First-principles data

Al6 Co1 Ta1 W1 [P2] by vdW-DF2 -> calculated band gap 0.00 eV
P2 Sc1 Zr1 [P4/mmm] by HSE06 -> calculated band gap 0.00 eV
Cu5 In2 [Cccm] by r2SCAN -> calculated band gap 0.00 eV
ordered Hf0.5Ti0.5SSe [P2/m] by HSEsol -> calculated band gap 0.61 eV
SiGe8C7 [P3m1] by MS1 -> calculated band gap 0.00 eV
Al6 S1 Se3 Te2 [P3m1], +2% biaxial (0001) strain at constant perpendicular cell length by HSEsol -> calculated band gap 1.73 eV
YBO3 [R-3c] by HSEsol -> calculated band gap 6.91 eV
SmNiRuGe2 [I-4m2], at 4.5 GPa by optB88-vdW+U+SOC -> calculated band gap 0.00 eV
Ba6 S1 Se3 Te2 [C2/m], -2.4% biaxial strain parallel to (100) by CAM-B3LYP -> calculated band gap 5.37 eV
ordered NaGaGe0.5Sn0.5 [P-6m2] by r²SCAN+SOC -> calculated band gap 0.00 eV
Sb1 Te3 [Cmcm] by HSE06 -> calculated band gap 0.00 eV
Br6 Cs1 I1 [C2/m] by WC -> calculated band gap 0.82 eV
C8H26Al2N4 [P-1], at 1.5 GPa by revM06 -> calculated band gap 6.79 eV
Co1 Mn2 O4 S2 [Cm] by rev-vdW-DF2 -> calculated band gap 0.00 eV
B2 MnPd, -1.2% biaxial strain parallel to (001) by PBEsol+SOC (remark: not the ground state) -> calculated band gap 0.00 eV [experiment: unstrained MnPd (P4/mmm): band gap = 0 eV (metallic, no gap)]
S1 Ti2 [P63/mmc], cell parameters taken from Hf2S by HSE06 -> calculated band gap 0.00 eV [experiment: unstrained S1 Ti2 (Pnnm): band gap = 0 eV (metallic, no gap)]